DFT results

A Pt atom (in C9H15Pt; bonded to 8 C) of the adsorbed product of the step Pt(MeCp)Me3 → C9H15Pt* + H* (Pt(MeCp)Me3 dissociates at a C-H bond of the ring's methyl) on Ru(0001) with one hcp-bound O atom per four top-layer Ru atoms (2×2 periodicity) (adsorbate coverage of 0.99 per nm²) was studied in r²SCAN+rVV10 (remark: the product may have lower forms), where its d$_{min}$(Pt–C) equals 2.05 Å, its d$_{max}$(Pt–C) equals 2.42 Å and its vertical position with respect to the top non-H surface atom prior to adsorption equals 3.7 Å.